AgScO2 (0001)/WS2 (0001) stack; r2SCAN+rVV10; work of separation W_sep 1.01 J/m^2; minimum interfacial distance 2.32 Å; interface dipole Δ -0.367 eV
InAs (110)/Si (110) stack, lattice match 2; r2SCAN+rVV10; work of separation W_sep 1.66 J/m^2; minimum interfacial distance 2.36 Å; interface dipole Δ -0.654 eV
RbF (100)/CuInS2 (101) stack; r2SCAN+rVV10; work of separation W_sep 0.465 J/m^2; minimum interfacial distance 2.10 Å; interface dipole Δ -2.20 eV
Fm-3m Al(111) on Pm-3m CuAu3(111); r2SCAN+rVV10; work of separation W_sep 2.91 J/m^2; minimum interfacial distance 2.65 Å; contact potential Vc -1.03 eV
AgScO2 (0001)/CuInS2 (101) stack; r2SCAN+rVV10; work of separation W_sep 1.46 J/m^2; minimum interfacial distance 1.89 Å; interface dipole Δ -1.61 eV
ZnSnSb2 (110)/YF3 (010) stack; r2SCAN+rVV10; work of separation W_sep 0.293 J/m^2; minimum interfacial distance 2.61 Å; interface dipole Δ -0.0161 eV
Pnma YFeO3(100) on R-3c LaAlO3(11-20); r2SCAN+rVV10; work of separation W_sep 3.15 J/m^2; minimum interfacial distance 1.92 Å; interface dipole Δ 0.0710 eV
RbHgF3 (110)/GaSb (110) stack; r2SCAN+rVV10; work of separation W_sep 1.52 J/m^2; minimum interfacial distance 1.83 Å; interface dipole Δ 1.70 eV
Fd-3m Si(110) on Pnma LaGaO3(100), fit 2; r2SCAN+rVV10; work of separation W_sep 1.99 J/m^2; minimum interfacial distance 1.75 Å; interface dipole Δ 2.30 eV
I41/a BaMoO4(001) on Fm-3m LiF(100); r2SCAN+rVV10; work of separation W_sep 0.459 J/m^2; minimum interfacial distance 2.16 Å; interface dipole Δ 0.157 eV
hexagonal CdSe (10-10)/SiC (110) [F-43m] stack; r2SCAN+rVV10; work of separation W_sep 1.02 J/m^2; minimum interfacial distance 2.28 Å; interface dipole Δ 0.317 eV
Au (110)/Ca2Nb2O7 (110) stack; r2SCAN+rVV10 (remark: this method failed a lab check: work of separation); work of separation W_sep 0.568 J/m^2